Crystal, Space group, Case, Method, Result
PtCuAl4, #97, -, DFT (PBE), DOS near EF (about ±0.2 eV) 0.388 states/eV per atom
ε-TaN(10-10) slab, #189, 10.5 Å thin film, DFT (PBEsol), surface energy 3.71 J m-2
GeSi2, #156, "neutral Si_Ge (site 2 of 4), in the silicon-rich limit, using a cell of 36 atoms", PET-OMAD-S (machine-learned potential), formation energy 0.00 eV
Sn3Ge4Si5, #156, "Sb_Ge (site 4 of 4), substituted fraction x = 1/12", DFT-LDA, cell length a 4.070 Å; c-axis lattice parameter 20.10 Å; mean dopant–neighbour distance over the 4 closest atoms 2.621 Å; relative change in volume per atom 1.272 %